Bi3Te2S (P-3m1) by HSE06 with spin-orbit coupling -> HSE06 separation of the Weyl nodes closest to the Fermi level 0.00 Å⁻¹, log10 of the conduction electron concentration in cm⁻³ at 300 K (HSE06) 19.3
AuCa3Ge3 (Pmmn) by HSE06 with spin-orbit coupling -> HSE06 separation of the Weyl nodes closest to the Fermi level 0.00 Å⁻¹, log10 of the conduction electron concentration in cm⁻³ at 300 K (HSE06) 21.51